{"compound": "SrLaCu10", "space_group": "P6/mmm, No. 191", "method": "SevenNet-0 (machine-learned potential)", "formation energy [eV/atom]": -0.13}
{"compound": "Ca2TiVO6", "space_group": "P4/mmm, No. 123", "method": "r2SCAN meta-GGA", "volume [Å³/atom]": 11.2}
{"compound": "LaIn2", "space_group": "Imma, No. 74", "method": "r2SCAN meta-GGA", "volume [Å³/atom]": 28.5}
{"compound": "WRuO4", "space_group": "Cmmm, No. 65", "system": "biaxial ε∥ = -1%, (010) plane", "method": "GGA-PBE", "volume [Å³/atom]": 10.9}